formula & space group & case & functional & remark & E_vac − EF [eV] \\
\hline
VWFe2 & - & thin (110)-oriented layer, roughly 8 angstroms thick & HSE12s & - & 4.71 \\
Ti3WRu2 & - & (110) film, about 9 Å thick, with Pt for the outermost Ru & HSEsol & doubtful: this k-mesh is coarse for a metal & 4.73 \\
KRh2As2 & I4/mmm & (100) surface, 7.9 Å film & HSE06 & - & 4.17 \\
LaRhIn2 & Cmcm & (001) surface, 4.0 Å film & HISS & - & 3.53 \\